DFT results

formula & symmetry & method & calculated E_gap [eV] \\
\hline
ZnPb2I6 & #162 & GW (G0W0 from r2SCAN) & 3.62 \\
InSr2NaI5Br & #1 & DFT-r2SCAN & 3.61 \\